First-principles data

RPBE//rev-vdW-DF2 run on SiH2Cl adsorbed on a Co/Si-terminated CoSi(100) slab already carrying 3.2 Me-amd per nm², 1.56 nm² cell, Me-amd: N,N'-dimethylacetamidinate (remark: the same calculation in rev-vdW-DF2 missed its lab check on clean surfaces; the layer has a lower arrangement that the search missed) finished: ΔEf (vs. SiH4(g), HCl(g), H2(g)) = -0.15 eV